Relaxed structures from a DFT study of these cases:
- a Si dangling bond (backed by two Si and one O) with added H near the interface of Hf0.5Zr0.5O2/SiO2 on Si(001)
- a Si dangling bond (backed by two Si and one O) near the interface of Hf0.5Zr0.5O2/SiO2 on Si(001)

They can include metastable forms and reference structures, such as a clean host or a free molecule. Learned potentials proposed many of the starting structures, and made any amorphous part.

A periodic cell (H5Hf17O130Si122Zr16, charge -1), relaxed in r2SCAN:
290
Lattice="10.8885 0 0 0 10.8885 0 1.0861 -0.355 38.0228" pbc="T T T"
O 2.863 2.742 0.114
O 8.336 8.125 0.17
Si 4.041 3.868 0.289
Si 9.475 9.286 0.265
Si 1.605 1.742 0.419
Si 2.021 7.067 0.392
Si 4.12 9.4 0.424
Si 7.221 6.987 0.502
Si 7.522 1.815 0.58
Si 9.194 3.594 0.607
Si 0.257 8.17 1.547
Si 2.841 0.065 1.617
Si 8.501 0.036 1.717
Si 5.684 2.8 1.658
Si 3.045 5.476 1.728
Si 5.653 8.211 1.747
Si 8.327 5.404 1.803
Si 0.117 2.778 1.852
Si 4.281 1.395 2.981
Si 9.802 6.817 3.004
Si 1.547 9.548 3.01
Si 1.574 4.169 3.075
Si 4.362 6.819 3.135
Si 7.055 9.589 3.052
Si 9.8 1.312 3.2
Si 6.942 4.123 3.165
Si 5.649 0.047 4.378
Si 8.359 2.721 4.448
Si 2.94 2.753 4.388
Si 0.234 5.511 4.439
Si 2.928 8.199 4.396
Si 8.428 8.193 4.383
Si 0.27 -0.036 4.504
Si 5.664 5.486 4.547
Si 1.62 1.386 5.807
Si 6.99 1.374 5.792
Si 4.265 4.098 5.813
Si 9.748 4.119 5.771
Si 1.575 6.861 5.797
Si 7.079 6.859 5.818
Si 9.755 9.521 5.822
Si 4.314 9.559 5.756
Si 8.38 0.022 7.136
Si 5.65 2.748 7.147
Si 0.226 2.769 7.135
Si 2.924 5.488 7.145
Si 2.997 0.032 7.158
Si 8.415 5.47 7.179
Si 0.226 8.188 7.191
Si 5.681 8.215 7.153
Si 4.326 1.404 8.541
Si 9.698 1.444 8.467
Si 1.583 4.128 8.511
Si 7.003 4.11 8.509
Si 4.317 6.816 8.504
Si 1.659 9.519 8.488
Si 7.046 9.569 8.526
Si 9.762 6.831 8.559
H 9.945 9.723 8.675
Si 10.884 10.695 9.652
Si 5.699 0.038 9.882
Si 8.346 2.75 9.866
Si 2.921 2.752 9.869
Si 5.644 5.447 9.877
Si 11.107 5.453 9.897
Si 2.991 8.183 9.872
Si 8.375 8.191 9.906
Si 1.467 1.284 10.991
Si 9.695 4.098 11.219
Si 1.59 6.84 11.23
Si 6.988 6.824 11.234
Si 4.36 9.553 11.223
Si 7.037 1.373 11.3
Si 4.3 4.096 11.273
Si 9.679 9.532 11.336
Si 2.935 0.107 12.381
Si 11.074 2.63 12.41
Si 2.961 5.515 12.614
Si 8.341 5.471 12.592
Si 5.682 8.191 12.65
Si 11.11 8.183 12.614
Si 8.323 -0.025 12.738
Si 5.672 2.735 12.667
Si 1.518 4.03 13.707
Si 1.677 9.62 13.764
Si 4.267 1.307 13.926
Si 9.793 1.342 13.945
Si 7.016 4.125 14.044
Si 9.735 6.817 13.958
Si 4.251 6.924 14.06
Si 6.992 9.496 14.183
Si 2.624 2.518 15.068
Si 10.94 5.176 15.083
Si 0.563 0.196 15.181
Si 8.736 2.98 15.206
Si 3.279 8.777 15.238
Si 5.854 5.776 15.321
Si 5.08 10.409 15.261
Si 8.235 7.856 15.473
O 1.572 1.4 15.648
O 9.85 4.09 15.73
O 7.059 6.771 15.803
H 0.856 5.801 16.16
O 3.068 3.334 16.413
O 8.175 2.21 16.546
O 11.202 10.264 16.594
H 5.348 -0.038 16.663
O 5.11 5.417 16.736
O 2.487 8.65 16.714
O 8.903 8.121 16.971
Si 1.286 9.369 17.551
O 6.48 3.58 17.947
Si 7.861 2.742 18.033
Si 2.594 3.389 17.952
O 10.027 5.933 18
O 1.068 3.984 18.081
Si 5.303 4.671 18.139
Si 9.783 7.526 18.199
O 11.221 8.263 18.257
O 9.226 3.491 18.545
O 2.674 1.911 18.585
Si 10.507 4.515 18.635
O 3.82 4.22 18.654
O 1.971 10.262 18.724
O 7.456 1.531 19.003
O 5.914 5.61 19.319
Si 2.069 0.77 19.534
O 9 7.753 19.642
O 11.454 1.28 19.916
O 6.652 10.108 20.008
O 10.752 4.779 20.213
Si 7.529 0.575 20.283
O 9.121 0.265 20.474
Si 6.375 5.231 20.823
O 2.936 0.608 20.891
Si 10.387 1.042 21.077
O 7.832 4.599 21.098
Si 9.209 8.024 21.227
Hf 6.001 8.828 21.331
O 5.301 4.179 21.475
O 6.361 6.701 21.533
O 10.395 8.983 21.568
O 7.079 1.24 21.679
O 3.274 5.775 21.71
Zr 9.742 4.496 21.817
O 10.033 2.43 21.913
O 4.148 8.259 21.944
O 9.356 6.631 22.108
O 7.869 8.611 22.054
O 2.864 3.162 22.199
Si 3.907 4.38 22.233
O 1.553 7.689 22.198
O 11.035 0.302 22.372
Si 3.025 7.196 22.421
O 5.409 10.297 22.608
Hf 3.155 1.06 22.796
Zr 0.689 9.243 23.149
O 11.315 4.812 23.175
O 2.582 9.989 23.312
Zr 7.598 6.657 23.363
Hf 6.589 0.874 23.568
O 4.902 1.96 23.61
O 1.605 1.83 23.771
O 3.854 4.604 23.895
O 6.471 5.031 23.858
Hf 10.442 1.565 23.978
O 8.42 1.985 24.037
O 8.87 4.889 23.969
O 3.346 7.208 24.094
O 5.884 7.629 24.099
Hf 1.858 3.839 24.212
Zr 4.441 9.215 24.165
O 11.483 7.847 24.725
Zr 10.441 6.035 24.782
O 8.735 7.477 24.838
O 10.63 10.649 24.793
O 6.261 10.166 24.923
Hf 5.045 5.943 25.03
O 3.725 0.336 25.117
Zr 7.527 3.633 25.065
O 10.998 3.091 25.3
O 1.404 5.485 25.509
O 6.586 1.694 25.581
Zr 4.546 2.222 25.782
O 2.706 3.029 25.955
O 5.596 4.042 25.977
Hf 2.157 7.327 26.068
O 3.716 8.771 26.088
O 6.716 6.285 26.366
O 3.777 6.051 26.568
O 8.633 9.758 26.588
O 9.794 6.004 26.665
Zr 6.83 -0.24 26.809
Hf 8.31 7.593 26.842
Hf 10.536 10.451 26.842
O 1.467 0.795 26.919
O 1.274 9.13 26.933
O 8.006 3.756 26.972
Zr 3.032 10.479 26.971
O 9.94 1.479 27.114
Hf 0.93 2.733 27.205
O 4.724 0.887 27.406
O 6.52 8.803 27.624
Zr 6.502 4.932 27.947
O 1.892 6.877 28.106
O 9.961 7.929 28.112
O 7.296 1.143 28.244
O 10.399 3.932 28.265
O 2.245 3.765 28.393
Hf 8.887 2.515 28.465
O 4.906 3.656 28.491
Zr 3.358 5.475 28.563
O 8.027 6.183 28.612
Hf 9.959 5.868 28.831
O 5.215 6.407 28.923
O 10.61 10.343 28.936
O 2.777 9.708 28.959
Zr 11.712 8.52 29.062
Zr 5.616 1.885 29.273
O 0.908 1.872 29.429
O 7.299 3.475 29.475
Hf 5.779 8.335 29.464
O 5.42 10.474 29.722
O 3.731 1.501 29.956
O 11.077 6.931 30.204
Hf 2.351 2.957 30.284
O 9.255 1.884 30.355
O 2.91 5.091 30.455
O 7.384 8.203 30.459
Hf 3.617 10.364 30.6
Zr 10.886 0.494 30.674
O 9.546 4.685 30.804
O 4.42 8.474 30.973
O 0.901 9.366 30.983
O 5.835 2.526 31.326
Zr 7.917 3.26 31.497
O 1.974 0.867 31.681
O 1.04 3.684 31.724
Si 10.572 4.512 32.032
Si 7.713 8.417 32.026
O 3.488 3.36 32.16
O 7.076 4.972 32.153
Hf 11.167 7.869 32.239
O 2.398 7.217 32.34
O 9.175 7.858 32.287
O 9.879 0.126 32.392
O 7.469 9.968 32.386
Si 4.83 2.603 32.61
Zr 2.512 5.179 32.569
O 7.786 1.714 32.72
O 11.222 5.818 32.713
O 3.215 9.843 32.773
O 6.505 7.617 32.858
Si 8.399 0.258 33.025
O 4.281 1.111 32.978
O 4.736 5.961 33.048
Hf 4.06 7.961 33.044
Si 2.761 0.482 33.077
O 9.752 3.604 33.139
Si 6.384 5.963 33.193
O 5.441 3.332 33.932
O 11.2 8.734 34.015
O 1.934 0.787 34.392
O 2.439 5.229 34.524
O 8.238 0.075 34.642
O 7.198 5.849 34.597
Si 9.983 3.45 34.806
O 3.413 7.644 34.898
O 11.51 2.891 35.13
O 8.784 2.521 35.321
O 9.264 7.482 35.316
O 3.483 2.562 35.394
O 9.645 4.927 35.353
Si 1.958 1.966 35.524
Si 5.111 2.821 35.468
Si 2.446 6.488 35.549
Si 10.755 8.164 35.455
O 6.194 1.59 35.609
Si 8.497 6.076 35.567
Si 7.805 1.26 35.658
O 11.823 7.004 35.817
O 5.442 3.836 36.696
O 10.814 9.255 36.68
O 1.873 1.282 36.985
O 2.88 5.919 37.001
O 7.882 6.01 37.062
O 8.165 0.81 37.151
H 5.851 9.614 37.23
H 10.751 3.65 37.289
O 4.127 7.908 37.957

A periodic cell (H5Hf17O130Si122Zr16, charge -1), relaxed in r2SCAN:
290
Lattice="10.8885 0 0 0 10.8885 0 1.0861 -0.355 38.0228" pbc="T T T"
O 2.842 2.735 0.112
O 8.319 8.113 0.166
Si 4.024 3.856 0.294
Si 9.46 9.27 0.273
Si 1.591 1.728 0.418
Si 2.008 7.051 0.394
Si 4.117 9.378 0.415
Si 7.208 6.972 0.502
Si 7.501 1.795 0.586
Si 9.179 3.563 0.61
Si 0.246 8.149 1.548
Si 2.835 0.046 1.596
Si 8.484 0.019 1.724
Si 5.668 2.791 1.661
Si 3.024 5.459 1.736
Si 8.313 5.381 1.786
Si 5.64 8.192 1.753
Si 0.097 2.746 1.861
Si 4.26 1.377 2.97
Si 9.788 6.781 2.992
Si 1.548 9.533 2.997
Si 1.553 4.146 3.082
Si 4.348 6.799 3.139
Si 7.039 9.571 3.063
Si 9.782 1.28 3.218
Si 6.936 4.111 3.162
Si 5.608 0.03 4.381
Si 2.923 2.729 4.39
Si 8.411 8.141 4.369
Si 2.919 8.189 4.388
Si 8.344 2.697 4.454
Si 0.21 5.483 4.454
Si 5.652 5.465 4.54
Si 0.262 10.819 4.498
Si 1.595 1.367 5.804
Si 6.917 1.4 5.768
Si 4.243 4.091 5.808
Si 9.728 4.083 5.792
Si 1.58 6.838 5.787
Si 7.054 6.841 5.818
Si 9.774 9.433 5.781
Si 4.291 9.538 5.775
H 9.496 1.132 5.916
Si 8.562 0.194 6.928
Si 5.61 2.745 7.149
Si 2.931 5.493 7.144
Si 2.957 0.022 7.166
Si 0.22 2.736 7.158
Si 8.397 5.457 7.171
Si 0.222 8.133 7.175
Si 5.711 8.241 7.162
Si 7.142 9.658 8.423
Si 4.317 1.38 8.543
Si 1.578 4.132 8.497
Si 7.003 4.085 8.506
Si 4.325 6.841 8.488
Si 1.571 9.533 8.507
Si 9.751 1.4 8.55
Si 9.745 6.811 8.557
Si 5.734 0.021 9.845
Si 2.963 2.796 9.85
Si 11.072 -0.014 9.864
Si 8.352 2.725 9.888
Si 5.662 5.464 9.867
Si 11.111 5.452 9.899
Si 2.967 8.194 9.862
Si 8.362 8.218 9.855
Si 1.579 1.39 11.098
Si 9.694 4.104 11.22
Si 1.597 6.836 11.229
Si 7.011 6.841 11.22
Si 4.378 9.559 11.192
Si 7.025 1.366 11.299
Si 4.33 4.118 11.282
Si 9.712 9.538 11.28
Si 2.994 0.099 12.418
Si 11.069 2.665 12.452
Si 2.975 5.525 12.617
Si 8.352 5.489 12.59
Si 5.692 8.196 12.632
Si 11.122 8.187 12.597
Si 8.339 -0.026 12.707
Si 5.688 2.742 12.675
Si 1.54 4.051 13.729
Si 1.684 9.624 13.764
Si 4.295 1.324 13.957
Si 9.791 1.336 13.95
Si 7.028 4.139 14.042
Si 9.747 6.831 13.957
Si 4.268 6.933 14.056
Si 7.01 9.494 14.165
Si 2.634 2.524 15.083
Si 10.949 5.193 15.092
Si 0.57 0.199 15.183
Si 8.739 2.987 15.208
Si 3.292 8.784 15.238
Si 5.864 5.783 15.324
Si 5.108 10.409 15.263
Si 8.246 7.863 15.473
O 1.575 1.407 15.648
O 9.86 4.094 15.72
O 7.07 6.779 15.806
H 0.853 5.819 16.175
O 3.073 3.337 16.429
O 8.176 2.221 16.546
O 11.213 10.263 16.592
H 5.383 -0.06 16.67
O 5.116 5.423 16.737
O 2.503 8.658 16.714
O 8.914 8.131 16.969
Si 1.298 9.372 17.552
Si 7.862 2.748 18.037
Si 2.595 3.398 17.968
O 6.478 3.582 17.951
O 10.028 5.939 18.001
O 1.069 3.992 18.087
Si 5.306 4.679 18.143
Si 9.79 7.533 18.201
O 11.233 8.263 18.253
O 9.227 3.499 18.544
O 2.675 1.921 18.602
Si 10.507 4.522 18.643
O 3.822 4.234 18.661
O 1.98 10.269 18.723
O 7.46 1.533 19.002
O 5.92 5.618 19.32
Si 2.07 0.773 19.544
O 9.006 7.764 19.64
O 11.453 1.275 19.919
O 6.648 10.112 20.009
O 10.752 4.787 20.218
Si 7.526 0.579 20.286
O 9.118 0.266 20.477
Si 6.377 5.237 20.826
O 2.935 0.606 20.899
Si 10.385 1.043 21.081
O 7.832 4.601 21.098
Si 9.21 8.03 21.228
Hf 6 8.834 21.336
O 5.3 4.185 21.474
O 6.363 6.707 21.534
O 10.398 8.986 21.567
O 7.075 1.245 21.68
O 3.273 5.778 21.71
Zr 9.741 4.499 21.824
O 10.032 2.434 21.914
O 4.147 8.262 21.942
O 9.353 6.636 22.105
O 7.871 8.619 22.054
O 2.866 3.163 22.201
Si 3.906 4.383 22.235
O 1.552 7.692 22.199
O 11.03 0.304 22.377
Si 3.024 7.199 22.422
O 5.405 10.304 22.611
Hf 3.157 1.062 22.805
O 11.315 4.815 23.177
Zr 0.688 9.245 23.153
O 2.58 9.991 23.317
Zr 7.599 6.664 23.366
Hf 6.588 0.878 23.572
O 4.903 1.966 23.615
O 1.603 1.833 23.772
O 3.853 4.61 23.896
O 6.472 5.037 23.857
Hf 10.441 1.567 23.983
O 8.419 1.989 24.037
O 8.87 4.893 23.968
O 3.347 7.213 24.095
O 5.884 7.635 24.099
Hf 1.859 3.842 24.215
Zr 4.44 9.219 24.169
O 11.483 7.847 24.727
Zr 10.441 6.037 24.787
O 8.737 7.48 24.842
O 10.628 10.651 24.796
O 6.26 10.17 24.925
Hf 5.045 5.947 25.03
O 3.724 0.34 25.117
Zr 7.525 3.636 25.066
O 10.997 3.094 25.302
O 1.405 5.487 25.512
O 6.587 1.696 25.585
Zr 4.547 2.224 25.79
O 2.706 3.03 25.956
O 5.596 4.046 25.974
Hf 2.158 7.329 26.071
O 3.716 8.774 26.091
O 6.717 6.285 26.366
O 3.777 6.053 26.568
O 8.631 9.757 26.592
O 9.793 6.004 26.668
Zr 6.828 -0.241 26.813
Hf 8.309 7.593 26.846
Hf 10.534 10.451 26.846
O 1.465 0.796 26.918
O 1.272 9.13 26.935
O 8.005 3.757 26.972
Zr 3.029 10.48 26.976
O 9.938 1.48 27.114
Hf 0.927 2.733 27.209
O 4.725 0.883 27.407
O 6.518 8.801 27.626
Zr 6.5 4.931 27.947
O 1.894 6.878 28.108
O 9.958 7.928 28.117
O 7.295 1.142 28.246
O 10.396 3.932 28.267
O 2.244 3.763 28.393
Hf 8.885 2.515 28.467
O 4.905 3.65 28.483
Zr 3.355 5.473 28.564
O 8.024 6.183 28.613
Hf 9.956 5.867 28.837
O 5.213 6.404 28.923
O 10.608 10.342 28.937
O 2.773 9.711 28.962
Zr 11.71 8.518 29.066
Zr 5.614 1.884 29.276
O 0.904 1.871 29.427
O 7.295 3.474 29.476
Hf 5.774 8.332 29.466
O 5.419 10.473 29.724
O 3.728 1.501 29.954
O 11.076 6.928 30.205
Hf 2.346 2.955 30.286
O 9.253 1.884 30.356
O 2.909 5.088 30.454
O 7.379 8.197 30.459
Hf 3.617 10.364 30.603
Zr 10.882 0.492 30.677
O 9.541 4.686 30.805
O 4.415 8.472 30.972
O 0.893 9.364 30.986
O 5.829 2.527 31.326
Zr 7.912 3.259 31.5
O 1.97 0.865 31.679
O 1.034 3.684 31.723
Si 10.566 4.511 32.035
Si 7.707 8.413 32.027
O 7.068 4.971 32.149
O 3.481 3.357 32.161
Hf 11.161 7.868 32.246
O 2.392 7.216 32.34
O 9.169 7.855 32.286
O 9.873 0.125 32.392
O 7.463 9.966 32.381
Si 4.824 2.601 32.611
Zr 2.507 5.177 32.57
O 7.779 1.71 32.717
O 11.216 5.816 32.715
O 3.208 9.84 32.772
O 6.498 7.615 32.858
Si 8.392 0.255 33.025
O 4.276 1.107 32.972
O 4.729 5.958 33.044
Hf 4.053 7.958 33.049
Si 2.755 0.48 33.077
O 9.743 3.603 33.139
Si 6.377 5.96 33.191
O 5.434 3.329 33.934
O 11.191 8.732 34.02
O 1.925 0.783 34.39
O 2.434 5.223 34.522
O 8.228 0.068 34.639
O 7.191 5.843 34.593
Si 9.973 3.443 34.809
O 3.407 7.636 34.899
O 11.503 2.887 35.125
O 8.777 2.51 35.319
O 9.257 7.474 35.315
O 3.475 2.555 35.39
O 9.634 4.919 35.357
Si 1.949 1.961 35.524
Si 5.102 2.815 35.471
Si 10.747 8.156 35.46
O 6.185 1.584 35.607
Si 8.486 6.069 35.568
Si 2.439 6.479 35.551
Si 7.796 1.251 35.66
O 11.816 6.995 35.813
O 5.43 3.827 36.701
O 10.806 9.242 36.688
O 1.858 1.276 36.982
O 2.87 5.904 37.001
O 8.153 0.795 37.15
O 7.863 6.005 37.059
H 5.855 9.573 37.216
H 10.742 3.605 37.289
O 4.12 7.885 37.956

A periodic cell (H5Hf17O130Si122Zr16, charge -1), relaxed in r2SCAN:
290
Lattice="10.8885 0 0 0 10.8885 0 1.0861 -0.355 38.0228" pbc="T T T"
O 2.862 2.728 0.111
O 8.326 8.113 0.174
Si 4.039 3.855 0.29
Si 9.471 9.269 0.272
Si 1.602 1.733 0.418
Si 2.018 7.053 0.385
Si 4.115 9.386 0.418
Si 7.215 6.971 0.508
Si 7.524 1.804 0.571
Si 9.194 3.583 0.603
Si 0.25 8.138 1.544
Si 2.839 0.051 1.611
Si 8.49 0.024 1.716
Si 5.693 2.789 1.651
Si 3.039 5.466 1.724
Si 5.644 8.196 1.748
Si 8.323 5.386 1.807
Si 0.114 2.769 1.852
Si 4.295 1.379 2.964
Si 9.805 6.785 3.016
Si 1.543 9.521 2.991
Si 1.563 4.173 3.073
Si 4.355 6.803 3.137
Si 7.044 9.576 3.055
Si 9.784 1.306 3.195
Si 6.949 4.098 3.173
Si 2.949 2.747 4.342
Si 5.636 0.026 4.391
Si 2.928 8.194 4.394
Si 8.417 8.168 4.377
Si 8.388 2.732 4.474
Si 0.202 5.463 4.475
Si 5.661 5.467 4.541
Si 0.265 10.833 4.465
Si 1.643 1.357 5.715
Si 6.99 1.374 5.778
Si 4.254 4.082 5.803
Si 1.57 6.848 5.777
Si 7.078 6.832 5.817
Si 4.292 9.549 5.787
Si 9.748 9.51 5.8
Si 9.817 4.019 5.874
Si 8.354 0.003 7.117
Si 5.643 2.733 7.145
Si 2.918 5.489 7.136
Si 5.675 8.19 7.135
Si 2.933 0.049 7.168
Si 8.422 5.434 7.151
Si 0.215 8.165 7.17
Si 0.409 2.546 7.313
H 1.416 1.527 8.227
Si 4.305 1.396 8.53
Si 9.673 1.353 8.514
Si 6.998 4.105 8.498
Si 1.585 4.169 8.53
Si 4.301 6.822 8.497
Si 9.736 6.82 8.538
Si 1.566 9.55 8.504
Si 7.026 9.551 8.511
Si 11.049 -0.009 9.844
Si 5.692 0.041 9.869
Si 8.323 2.723 9.863
Si 2.957 2.803 9.854
Si 5.647 5.456 9.871
Si 11.095 5.477 9.897
Si 2.946 8.192 9.855
Si 8.37 8.191 9.888
Si 1.557 1.395 11.08
Si 9.685 4.094 11.2
Si 1.586 6.841 11.238
Si 6.989 6.828 11.229
Si 4.348 9.551 11.201
Si 7.019 1.371 11.305
Si 4.324 4.111 11.293
Si 9.713 9.544 11.288
Si 2.96 0.101 12.414
Si 11.062 2.667 12.448
Si 2.969 5.526 12.617
Si 8.341 5.471 12.585
Si 5.677 8.197 12.637
Si 11.11 8.185 12.607
Si 8.33 -0.028 12.71
Si 5.68 2.742 12.685
Si 1.53 4.055 13.728
Si 1.668 9.623 13.772
Si 4.277 1.321 13.947
Si 9.783 1.339 13.947
Si 9.732 6.821 13.953
Si 7.02 4.134 14.053
Si 4.254 6.933 14.06
Si 6.998 9.497 14.167
Si 2.624 2.527 15.079
Si 10.94 5.193 15.093
Si 0.559 0.204 15.188
Si 8.735 2.985 15.213
Si 3.28 8.784 15.241
Si 5.852 5.783 15.325
Si 5.092 10.412 15.261
Si 8.235 7.86 15.47
O 1.563 1.413 15.65
O 9.857 4.091 15.726
O 7.056 6.781 15.806
H 0.843 5.825 16.175
O 3.071 3.337 16.425
O 8.179 2.214 16.552
O 11.203 10.271 16.6
H 5.365 -0.046 16.665
O 5.104 5.427 16.738
O 2.493 8.662 16.718
O 8.909 8.126 16.964
Si 1.288 9.376 17.556
O 6.482 3.593 17.939
Si 7.861 2.751 18.038
Si 2.595 3.395 17.964
O 10.024 5.937 18.002
O 1.069 3.991 18.086
Si 5.304 4.68 18.142
Si 9.783 7.531 18.198
O 11.223 8.265 18.254
O 9.227 3.497 18.549
O 2.674 1.917 18.596
Si 10.507 4.521 18.642
O 3.822 4.226 18.661
O 1.971 10.268 18.729
O 7.446 1.544 19.009
O 5.917 5.618 19.319
Si 2.069 0.774 19.544
O 8.998 7.762 19.637
O 11.454 1.284 19.921
O 6.647 10.115 20.008
O 10.754 4.787 20.218
Si 7.524 0.582 20.285
O 9.118 0.273 20.467
Si 6.376 5.238 20.824
O 2.935 0.609 20.899
Si 10.383 1.046 21.079
O 7.832 4.603 21.096
Si 9.209 8.03 21.225
Hf 6 8.835 21.335
O 5.301 4.185 21.474
O 6.363 6.709 21.533
O 10.398 8.985 21.561
O 7.078 1.242 21.684
O 3.273 5.779 21.707
Zr 9.741 4.5 21.821
O 10.03 2.435 21.914
O 4.147 8.263 21.94
O 9.353 6.637 22.103
O 7.87 8.62 22.053
O 2.866 3.164 22.2
Si 3.907 4.384 22.233
O 1.552 7.692 22.196
O 11.025 0.303 22.374
Si 3.024 7.2 22.419
O 5.404 10.305 22.61
Hf 3.158 1.062 22.804
Zr 0.686 9.245 23.148
O 11.316 4.816 23.175
O 2.578 9.991 23.314
Zr 7.6 6.664 23.364
Hf 6.588 0.877 23.574
O 4.904 1.967 23.615
O 1.602 1.832 23.768
O 3.852 4.611 23.893
O 6.472 5.037 23.854
Hf 10.44 1.566 23.981
O 8.419 1.989 24.038
O 8.871 4.893 23.966
O 3.347 7.213 24.092
O 5.884 7.636 24.096
Hf 1.859 3.841 24.212
Zr 4.439 9.219 24.167
O 11.484 7.847 24.723
Zr 10.441 6.037 24.784
O 8.737 7.48 24.839
O 10.628 10.649 24.794
O 6.261 10.168 24.924
Hf 5.046 5.948 25.028
O 3.725 0.339 25.114
Zr 7.526 3.636 25.063
O 10.998 3.094 25.299
O 1.406 5.486 25.509
O 6.588 1.695 25.585
Zr 4.548 2.224 25.79
O 2.707 3.03 25.953
O 5.596 4.045 25.971
Hf 2.158 7.329 26.067
O 3.717 8.773 26.089
O 6.718 6.284 26.362
O 3.778 6.053 26.565
O 8.632 9.757 26.59
O 9.794 6.004 26.665
Zr 6.828 -0.242 26.812
Hf 8.31 7.593 26.844
Hf 10.535 10.45 26.843
O 1.466 0.795 26.915
O 1.272 9.13 26.932
O 8.006 3.756 26.969
Zr 3.03 10.479 26.973
O 9.939 1.48 27.112
Hf 0.928 2.733 27.205
O 4.726 0.881 27.406
O 6.52 8.799 27.624
Zr 6.501 4.93 27.944
O 1.895 6.877 28.105
O 9.96 7.928 28.114
O 7.297 1.141 28.245
O 10.398 3.932 28.264
O 2.245 3.763 28.39
Hf 8.886 2.515 28.464
O 4.907 3.647 28.478
Zr 3.356 5.473 28.56
O 8.025 6.182 28.61
Hf 9.957 5.866 28.834
O 5.215 6.402 28.92
O 10.61 10.342 28.934
O 2.775 9.71 28.959
Zr 11.711 8.518 29.063
Zr 5.616 1.883 29.274
O 0.908 1.87 29.424
O 7.297 3.474 29.473
Hf 5.776 8.33 29.463
O 5.421 10.471 29.721
O 3.731 1.499 29.953
O 11.078 6.927 30.202
Hf 2.35 2.954 30.282
O 9.256 1.885 30.353
O 2.915 5.086 30.451
O 7.381 8.192 30.457
Hf 3.619 10.362 30.6
Zr 10.885 0.492 30.673
O 9.543 4.686 30.801
O 4.417 8.47 30.969
O 0.896 9.363 30.983
O 5.831 2.528 31.323
Zr 7.914 3.259 31.496
O 1.972 0.865 31.677
O 1.037 3.684 31.716
Si 10.569 4.511 32.029
Si 7.71 8.411 32.024
O 3.483 3.355 32.159
O 7.075 4.97 32.154
Hf 11.164 7.866 32.242
O 2.395 7.215 32.336
O 9.172 7.854 32.285
O 9.876 0.122 32.388
O 7.466 9.964 32.376
Si 4.827 2.6 32.608
Zr 2.509 5.176 32.565
O 7.781 1.708 32.712
O 11.219 5.815 32.711
O 3.212 9.839 32.769
O 6.503 7.613 32.858
Si 8.394 0.253 33.019
O 4.279 1.107 32.971
O 4.733 5.957 33.044
Hf 4.057 7.957 33.044
Si 2.759 0.479 33.074
O 9.749 3.6 33.133
Si 6.38 5.959 33.194
O 5.437 3.329 33.931
O 11.194 8.728 34.018
O 1.931 0.781 34.389
O 2.436 5.221 34.517
O 8.231 0.067 34.634
O 7.191 5.844 34.599
Si 9.979 3.442 34.803
O 3.407 7.637 34.894
O 11.506 2.884 35.125
O 8.779 2.512 35.311
O 9.639 4.918 35.349
O 9.259 7.473 35.316
O 3.48 2.556 35.389
Si 1.955 1.959 35.523
Si 5.107 2.814 35.468
Si 2.442 6.478 35.545
Si 10.75 8.153 35.458
O 6.189 1.582 35.601
Si 8.491 6.066 35.569
Si 7.8 1.252 35.651
O 11.819 6.991 35.811
O 5.439 3.826 36.696
O 10.81 9.239 36.685
O 1.869 1.275 36.983
O 2.88 5.905 36.992
O 8.163 0.8 37.141
O 7.879 5.996 37.065
H 5.854 9.596 37.227
H 10.753 3.648 37.288
O 4.119 7.897 37.946
